First-principles data

Calculations on single Ga atom on freestanding pristine hexagonal bilayer SiO₂ with rev-vdW-DF2 on r²SCAN+rVV10 geometries (remark: not checked against measurements) yield an energy barrier for passing through the monolayer from the landing site of 0.91 eV.

Calculations on the reaction NH2(surface) + 1/2 Cl2(g) → Cl(surface) + 1/2 N2(g) + H2(g) on NH₂/NH₃-terminated AlN(0001) (3:1, one ligand on every top Al) after NH₂-to-Cl exchange at 6.0 sites/nm² (1.00 nm² cell) with RPBE//r²SCAN+rVV10 (remark: not checked against measurements; a rebuilt layer, which a real surface needn't reach; the polar slab has an unscreened field) yield a mean differential reaction energy over the range from zero to this coverage of -1.02 eV.

With r²SCAN+rVV10//rev-vdW-DF2, we obtain for Hhfac adsorbed on Ru(0001) (Hhfac: hexafluoroacetylacetone (enol)) (remark: the same calculation in rev-vdW-DF2 missed its lab check) a binding energy to the surface (negative if bound) of -2.85 eV and a reaction energy of formation from gaseous H₂O, CH₄, HF and H₂ of 7.71 eV.

Calculations on an In atom (bonded to 6 O; 3.77 Å from the defect) at an O vacancy (charge +2; the missing O was bonded to 4 In; nearest metals In at 2.3 Å, In at 2.5 Å, In at 2.6 Å, In at 2.7 Å and Zn at 3.2 Å) in amorphous In-Zn oxide (In:Zn = 5:1) with HSE06 on r²SCAN geometries (remark: such values missed their lab check, which had only other elements; a learned potential made the glass; the sign means little, as η is near 1) yield a C_Q(¹¹⁵In) of 179 MHz.